Simulation summary

RPBE//r2SCAN+rVV10 predicts that the reaction N-H* + SiH2(NEt2)2 → N-SiH2(NEt2)* + HNEt2 (first ligand exchange) on low-cristobalite SiO$_{2}$(101) carrying 4.9 NH$_{2}$ per 100 Å² (1.63 nm² cell) (remark: not checked against measurements; the surface is metastable, as it has a lower form) has a reactant E$_{ad}$ (negative for exothermic adsorption) of 0.64 eV, a reaction energy from separated reactants to separated products of -0.06 eV, an overall reaction energy at the most favourable site found (isolated reactants → isolated products) of 0.10 eV, a ΔE$_{rxn}$ from separated reactants to products still adsorbed on the surface of 0.44 eV and an E$_{des}$ of the gas-phase product of -0.50 eV.
rev-vdW-DF2//r2SCAN+rVV10 predicts that the reaction SnCl2(g) → SnCl2* (addition to dangling bonds; the Sn atom bridges the two sites) at neighbouring atoms of two dimers in one row (bare Ge and bare Ge) on adsorbate-free Ge(001)-(2×1) (2.56 nm² cell) (remark: not checked against measurements; one of the step's bonds has already formed) has a pre-reaction adsorption energy, negative when bound of -1.81 eV.
HSE06-D3(BJ)//r2SCAN+rVV10 predicts that the etch step (*Si)2(*SiCl)SnCl + Cl(g) → (*Si)2SnCl2 + *SiCl• (Cl• breaking the Sn-Si dimer bond, from the Sn side; Sn in place of the reacting Si atom) on Si(100)-(2×1):Cl with one Cl on each dimer atom (1.18 nm² cell) (remark: not checked against measurements; without the halogen atom's spin-orbit coupling) has a binding energy of the reactant on the surface before reaction (negative if bound) of -0.28 eV.